At the r²SCAN level, Sr2NI (R-3m) shows a net magnetization of 0.00 μ_B/atom.